{"formula": "Sr2AuCu", "sg": "Amm2", "xc": "PET-MAD-S 1.6 (machine-learned potential)", "average volume per atom [Å3/atom]": 28.8}
{"formula": "Al4In2Se5S", "sg": "Cm", "xc": "HSE06+D3(BJ)", "average volume per atom [Å3/atom]": 24.8}
{"formula": "W3Te4", "sg": "P63/m", "case": "+3% uniaxial strain along [1-100]", "xc": "hybrid DFT (HSE06)", "average volume per atom [Å3/atom]": 24.1}
{"formula": "In2ZnGeN4", "sg": "Pm", "xc": "PET-MAD-S 1.6 (machine-learned potential)", "average volume per atom [Å3/atom]": 13.6}
{"formula": "InLiAs", "sg": "P-3m1", "xc": "PET-MAD-S 1.6 (machine-learned potential)", "average volume per atom [Å3/atom]": 22.8}
{"formula": "NiCoAu2Ca2P4", "sg": "C222", "xc": "DFT (r2SCAN)", "average volume per atom [Å3/atom]": 16.5}
{"formula": "ZnW", "sg": "P21/m", "xc": "PET-MAD-S 1.6 (machine-learned potential)", "average volume per atom [Å3/atom]": 14.8}
{"formula": "Mg2SeTe", "sg": "P4/mmm", "xc": "DFT-PBEsol", "average volume per atom [Å3/atom]": 23.1}